PBEsol+D3(BJ) gives the CuPt-type In₀.₅Ga₀.₅P (112̄0) surface (slab thickness = 6.0 Å) (remark: doubtful: it includes the strain energy of another functional's geometry) a surface energy σ of 1.0 J/m2.
vdW-DF-C09 predicts that the RuCuAl₄ (100) surface in #97 (slab thickness = 8.9 Å) (remark: doubtful: it includes the strain energy of another functional's geometry) has a surface energy σ of 2.0 J/m2.